Calculated properties

Within r2SCAN+rVV10, a shorted capacitor of wurtzite Al0.67Sc0.33N (0001) on Pt(111) and under Nb-ended NbN(111) (8 cation planes thick, ordered alloy with zigzag chains of the rarer cation, fcc Pt and rock-salt NbN strained to fit the film, abrupt single-domain model, polarized toward the top interface) (remark: not checked against measurements; the top electrode is strained by up to 5.0%; a band edge is near the Fermi level in r2SCAN+rVV10, so carriers may spill into the film) is found to have an out-of-plane polarization Pz of the film's central structure, evaluated at zero field with the nonpolar layered hexagonal phase as the reference of 95.6 μC/cm2 and a D (mid-film) of 91.6 μC/cm2.
Within transition-state theory on r2SCAN+rVV10, the reaction O-H* + ZrBr4 → O-ZrBr3* + HBr (first ligand exchange) on α-cristobalite SiO2(101) at a hydroxyl coverage of 4.9 nm⁻² (one OH per silanol Si) (cell area 1.63 nm²) (remark: this method missed its lab check on barriers) is found to have a log10 of the reaction rate per free site (s⁻¹) from the gas phase at 1 Torr and 200 °C of 3.2, a log10 of the reaction rate per free site (s⁻¹) from the gas phase at 1 Torr and 300 °C of 2.5, a log10 of the reaction rate per free site (s⁻¹) from the gas phase at 1 Torr and 400 °C of 2.1, a log10(k/s⁻¹) from the adsorbed state at 100 °C of 3.5, a log10(k/s⁻¹) from the adsorbed state at 200 °C of 5.5 and a log10(k/s⁻¹) from the adsorbed state at 300 °C of 6.7.
Within DD-r2SCAN, the hydrogen–tantalum complex (H_i–Ta_Hf) in ordered Hf0.5Zr0.5O2 (space group Pc) (overall spin moment 1 μB when the defect charge is +1, 0 μB when it is 0, metastable arrangement when it is +1) (remark: one charge is never the lowest (negative U); a lower electronic state was found; one vibration describes it poorly; the host also self-traps holes; such barriers missed their lab check, and real ones can be far lower) is found to have a classical h⁺ capture barrier (CCD curve crossing, q_initial = 0) of 0.33 eV and a non-radiative hole-capture barrier by Marcus theory, starting from charge state 0 of 0.03 eV.
the reaction TiF4* + Si* → TiF3* + SiF* on Si/Ti-terminated C54-TiSi2(131) (axes a < b < c) was studied in optB88-vdW//rev-vdW-DF2 (remark: this method puts whole depositions too far uphill), where its ΔE_rxn (species adsorbed separately) equals 0.04 eV.